Simulation summary

* Ga7AlAs8 (F-43m), Ga 2p3/2 photoelectron line: HSE06 binding energy with respect to the top of the valence band 1113.66 eV